Compound & Space group & Case & Method & Result & expt. \\
\hline
MgZnO2 & Cm & (010) surface, 4.9 Å film & PBE0@PBE & electron affinity 2.8 eV & - \\
Sc4MgZnO8 & F-43m & - & PBEsol & mean electronic relative permittivity 4.281; long-wavelength refractive index (mean over directions) 2.069; birefringence (extraordinary less ordinary index) 0.000 & - \\
AlSb & Cmc2_1 & neutral Al(i), under -1% of biaxial strain in the (10-10) plane, 32-atom cell, Sb-rich & PBE & defect formation energy 2.4 eV & - \\
ZrO2 & Ccce & neutral Kr(i), under +2% of biaxial strain in the (110) plane, 24-atom cell & LDA & computed widest gap near the Fermi level 3.283 eV; computed gap between filled and empty levels 3.283 eV & undoped ZrO2 (phase not stated): band gap = 5.8 eV (indirect) \\